Calculated properties

- trigonal Ni$_7$Ag$_2$ (space group P-31m, No. 162), neutral nickel antisite on the silver site, 27-atom cell, Ni-rich: DFT (LDA) (remark: doubtful: it includes the strain energy of another functional's geometry) energy of formation 0.8 eV
- HfNbO4 (space group P-421m), neutral hafnium-site vacancy (V_Hf), 24-atom cell, from the pure elements: MACE-MPA-0 (machine-learned potential) energy of formation 4.4 eV
- rhombohedral Y$_3$Ag$_3$SnSe$_8$ (space group R-3m, No. 166), neutral yttrium antisite on the silver site, 30-atom cell, from the pure elements: r2SCAN+SOC (remark: doubtful: it includes the strain energy of another functional's geometry) energy of formation -4.6 eV
- rhombohedral Mo$_8$Ga$_{40}$Ge (space group R-3, No. 148), neutral boron interstitial, 49-atom cell, from the pure elements: DFT-PBEsol energy of formation 0.8 eV